Calculated properties

| crystal | symmetry | theory | remark | result |
|---|---|---|---|---|
| La₂LiNaS₄ | #74 | r2SCAN with spin–orbit coupling | - | spin-orbit splitting energy Δ0 of the valence band 0.10 eV; spin splitting of the valence band 0.00 meV; k-linear spin-splitting coefficient of the valence band 0.00 eV Å; conduction-band spin splitting 0.00 meV; SOC-induced spin-splitting parameter α (conduction band) 0.00 eV Å |
| TcNaRbCl₆ | #163 | r2SCAN+rVV10 | - | ⟨q_Bader⟩(Rb) 0.89 e; ⟨q_Bader⟩(Na) 0.88 e; ⟨q_Bader⟩(Tc) 1.75 e; ⟨q_Bader⟩(Cl) -0.59 e |
| HfMnCo2Ir2Ga2 | P-4m2 | r²SCAN | metallic, and in good metals electrons carry most of the heat | bulk modulus divided by modulus of rigidity 2.42; longitudinal sound velocity vL 4.85 km/s; shear-wave speed cs 2.50 km/s; average sound velocity 2.80 km/s; Debye temperature 348 K; κ_min 0.95 W/(m·K) |
| MgBa₃ | #123 | r²SCAN | metallic, and in good metals electrons carry most of the heat | bulk modulus divided by modulus of rigidity 1.45; longitudinal sound velocity vL 2.50 km/s; shear-wave speed cs 1.50 km/s; average sound velocity 1.66 km/s; Debye temperature 129 K; κ_min 0.21 W/(m·K) |